Simulation summary

(001) orthorhombic TaPt surface in Pmma, No. 51, 10.0 Å slab / r²SCAN / E$_{vac}$ − E$_{F}$: 4.1 eV
TiVO$_{4}$, (110)-oriented slab, ~14 Å thick ({112} of the parent tetragonal lattice), outermost O replaced by S / HSE06 / E$_{vac}$ − E$_{F}$: 6.0 eV
(110) tetragonal Y$_{2}$PdAg surface in P4/mmm, No. 123, 5.0 Å slab / HISS / E$_{vac}$ − E$_{F}$: 3.0 eV
(100) tetragonal HfNi$_{8}$ surface in I4/mmm, No. 139, 7.6 Å slab / HISS (remark: doubtful) / E$_{vac}$ − E$_{F}$: 4.4 eV
(10$\bar{1}$0) hexagonal MgCuSb surface in P6$_{3}$mc, No. 186, 3.7 Å slab / MS0 / E$_{vac}$ − E$_{F}$: 4.4 eV
(110) tetragonal AgCu$_{2}$Al surface in P4mm, No. 99, 8.7 Å slab / r2SCAN+D3(BJ)+SOC / E$_{vac}$ − E$_{F}$: 4.7 eV
(110) orthorhombic TaNbWSi$_{6}$ surface in Fmm2, No. 42, 8.0 Å slab / r²SCAN / E$_{vac}$ − E$_{F}$: 4.8 eV
(0001) trigonal Pt$_{2}$NiCu$_{9}$ surface in P$\bar{3}$m1, No. 164, 6.3 Å slab / GGA-PBEsol (remark: doubtful) / E$_{vac}$ − E$_{F}$: 5.1 eV